Calculated properties

[DD-RSH-CAM] hexagonal BN, As at an interstitial site (remark: further charges may be stable): transition level above valence band (+3/+2) = 0.36 eV, transition level below conduction band (+3/+2) = 6.38 eV, transition level above valence band (+2/+1) = 1.09 eV, transition level below conduction band (+2/+1) = 5.64 eV, transition level above valence band (+1/0) = 2.97 eV, transition level below conduction band (+1/0) = 3.77 eV
[DFT (r2SCAN)] Al2Fe(111) in Fddd, top layer Al, then Al and Fe: surface energy = 1.9 J/m2
[DFT (r2SCAN)] Al2Ba3Si2(013) in Immm, top layer Ba, then Al: work function = 1.9 eV
[DFT (r2SCAN)] BaNb8O14 in Pbam, neutral Nb vacancy, site 8i at 0.12 0.58 0.23, Nb-rich: unrelaxed formation energy = 6.45 eV
[r2SCAN with HSE06 band edges] rhombohedral AlF3, Cu at an interstitial site: unpaired electrons (charge +2) = 1, unpaired electrons (charge +1) = 0.00, unpaired electrons (charge 0) = 1, unpaired electrons (charge -1) = 0.00
[DFT (r2SCAN)] Nd2Li2Si3(100) in Cmcm, top layer Nd2Li2Si3, then Nd2Li2Si3: tensile surface stress averaged over directions = 0.1 N/m
[hybrid DFT (HSE06)] CdYCsSe3 in Cmcm, F incorporated on the Se sublattice, crystallographic site 8f, atomic coordinates (0, 0.38, 0.54) (remark: further charges may be stable): transition level above valence band (+1/-1) = 2.14 eV, transition level below conduction band (+1/-1) = 1.00 eV
[hybrid DFT (HSE06)] C16H26Cu2N4O12 in P-1, (10-1) surface, ending in H (out of CH3O2) over H (out of H2O), CH (out of CH2O), H, C, H, 2 H, H, O, HO (out of CH2O), C, HO (out of H2O), C3N, CH2O2 (out of CH3O2) and O, from the bulk band edges: electron affinity = 2.8 eV